Computed values

[rev-vdW-DF2//r²SCAN+rVV10] AlN(10-10), with one NH2 on each top Al and one H on each top N, after replacing 1.1 NH2 per nm² by Cl, reaction NH2(surface) + HCl(g) → Cl(surface) + NH3(g), 0.93 nm² cell (remark: not checked against measurements): mean reaction energy (from zero up to this coverage) = -0.99 eV
[HSE06 on r²SCAN+rVV10 geometries] the 180° domain wall on (10-10) in wurtzite GaN, the zigzag inversion boundary IDB*, at +4% biaxial strain across the polar axis (remark: not checked against measurements; small changes of the gap are unreliable): calculated band gap (of a single domain, on the supercell's k-mesh) = 2.7 eV, calculated band gap (with the walls, on the supercell's k-mesh) = 2.6 eV, valence band edge relative to a single domain's = 0.03 eV, conduction band edge relative to a single domain's = -0.01 eV
[RPBE ΔSCF on r²SCAN+rVV10 geometries] bare Mo(110) slab, surface Mo atom (bonded to 10 Mo, and to 2 C of the adsorbate; 0.1 Å above the adsorbate-free surface's top heavy atom) beside intact adsorbed PhSH, coverage 0.89 per nm² (remark: its lab check passed, but had no case like this; at best metastable, as a reacted form is lower): core-level Mo 3d5/2 binding energy (from the Fermi level, calibrated to one measured line) = 227.74 eV, core-level Mo 3d5/2 binding-energy shift (relative to the substrate's own line) = -0.15 eV
[r²SCAN+rVV10] non-polar orthorhombic (Pbcn) HfO2 with Al on 3.12% of the cation sites, Gd on 3.12% of the cation sites and compensating vacancies on 1.56% of the O sites, stress-free, one quasi-random Hf30AlGdO63 cell: effective coordination number of O = 2.9, mean bond length of O = 2.075 Å
[scalar-relativistic PBE0] an isolated pair of neutral K and Co atoms, lowest electronic state found, relative to the separate atoms (remark: not checked against measurements): interaction energy (0.5 Å apart) = 980.8 eV, interaction energy (0.6 Å apart) = 529.8 eV, interaction energy (0.7 Å apart) = 287.4 eV, interaction energy (0.8 Å apart) = 164.6 eV, interaction energy (0.9 Å apart) = 99.28 eV, interaction energy (1 Å apart) = 62.16 eV
[ωB97M-V/SMD//B3LYP-D4] fourth transition state in the aqueous cleavage of the Ge-Sn bond of GeF3-SnH3 (a cluster model of GeSn) by F⁻, 3 further explicit waters, etchant at 1 mol/L, associative path; at this point: Ge-O forms: intrinsic atomic orbital charge on the central Ge = 1.94 e, intrinsic atomic orbital charge on the leaving Sn = -0.18 e, Ge-O Wiberg bond order (forming bond) = 0.03
[r2SCAN] α-CaF₂, Hᵢ migration, path: the lowest for long-range travel, charge -1 (remark: a rival form or path lies close; not checked against measurements): migration barrier at a hydrostatic volume change of -1.5% = 0.624 eV, migration barrier at a hydrostatic volume change of +1.5% = 0.550 eV, migration barrier at -2% biaxial strain in the (001) plane in the most favourable orientation = 0.636 eV, migration barrier at +2% biaxial strain in the (001) plane in the most favourable orientation = 0.467 eV, migration barrier at -1% strain under uniaxial stress along [110] in the most favourable orientation = 0.588 eV, migration barrier at +1% strain under uniaxial stress along [110] in the most favourable orientation = 0.564 eV
[r²SCAN+rVV10] Mg and Hf co-doped wurtzite AlN (16.7% and 16.7% of cation sites, respectively), stress-free, one quasi-random Al32Mg8Hf8N48 cell (remark: this method missed its lab check): electromechanical coupling kt² = 18.6 %